Computed values

triclinic BaAs2Te2Se6 in P-1, triclinic, point defect V_As^0, 33 atoms per supercell, pure elements as reference / HSE06 (remark: doubtful: it includes the strain energy of another functional's geometry) / defect formation energy: 1.22 eV
rhombohedral BaHf4S8 in R-3m, rhombohedral, point defect V_Hf^0 (site 1 of 2), 26 atoms per supercell, pure elements as reference / r2SCAN+SOC (remark: doubtful: it includes the strain energy of another functional's geometry) / defect formation energy: 5.02 eV